{"formula": "Ni3O5Zn2", "sg": "R-3m, #166", "case": "spins antiparallel between neighbouring (11-20) planes", "xc": "PBEsol+U", "remark": "doubtful: it includes the strain energy of another functional's geometry", "ΔE relative to the ferromagnetic (FM) start [meV per Ni atom]": 4.93}
{"formula": "Ni2Pd", "sg": "Immm, #71", "case": "treated as non-magnetic", "xc": "DFT-r2SCAN", "remark": "doubtful: it includes the strain energy of another functional's geometry", "ΔE relative to the ferromagnetic (FM) start [meV per Ni atom]": 158.7}
{"formula": "Ni2PdPt", "sg": "Cm, #8", "case": "treated as non-magnetic", "xc": "DFT (LDA)", "remark": "doubtful: it includes the strain energy of another functional's geometry", "ΔE relative to the ferromagnetic (FM) start [meV per Ni atom]": 22.67}
{"formula": "face-centered cubic Ni", "case": "treated as non-magnetic", "xc": "PW91", "remark": "doubtful: it includes the strain energy of another functional's geometry", "ΔE relative to the ferromagnetic (FM) start [meV per Ni atom]": 56.61}
{"formula": "La2NiO6Sn", "sg": "P21/c, #14", "case": "treated as non-magnetic", "xc": "vdW-DF-C09", "remark": "doubtful: it includes the strain energy of another functional's geometry", "ΔE relative to the ferromagnetic (FM) start [meV per Ni atom]": 566.0}
{"formula": "Ni3Pt", "sg": "R-3m, #166", "case": "treated as non-magnetic", "xc": "DFT-r2SCAN", "remark": "doubtful: it includes the strain energy of another functional's geometry", "ΔE relative to the ferromagnetic (FM) start [meV per Ni atom]": 144.9}
{"formula": "L10 NiPt", "case": "treated as non-magnetic", "xc": "DFT-r2SCAN", "remark": "doubtful: it includes the strain energy of another functional's geometry", "ΔE relative to the ferromagnetic (FM) start [meV per Ni atom]": 129.4}
{"formula": "Ni4Pd3", "sg": "R3m, #160", "case": "treated as non-magnetic", "xc": "DFT (LDA)", "remark": "doubtful: it includes the strain energy of another functional's geometry", "ΔE relative to the ferromagnetic (FM) start [meV per Ni atom]": 51.40}